Computed values

crystal; case; method; remark; ground-state Bader charge of Si [e]; net Bader charge of the core-ionized silicon atom, core-hole charge included [e]; ΔN_Bader of the adsorbate (core-hole state minus ground state, overestimates charge transfer); highest minus lowest initial-state Si 2p3/2 core-level shift (CLS) among like atoms [eV]
p(2×2) asymmetric-dimer phase of clean Si0.5Ge0.5(100); "Si atom (bonded to 3 C and N; one of 2 alike) of intact adsorbed SiMe3(NHSiMe3), coverage 0.82 per nm²"; r²SCAN on r²SCAN+rVV10 geometries; one random arrangement of the alloy; 2.83; 1.96; 0.17; 0.11